Computed values

formula & space group & system & method & result \\
\hline
CaPtPdGa2 & I-4m2 & neutral missing calcium atom (VCa), 25-atom cell, μ_i = μ_i(pure element) & r²SCAN & energy of formation 3.09 eV \\
Sr2Ni3 & Immm & - & r²SCAN & formation energy from the elements 0.06 eV atom⁻¹ \\
Ta2NbN3 & P63/mmc & Ti substituting for Ta, 1 in 16 & r²SCAN & ΔE_sub -1.09 eV \\
ordered Hf0.25Zr0.75Se2 & R-3m & isolated sheet, number of layers: 2 & r2SCAN+D3(BJ) & IP 5.93 eV \\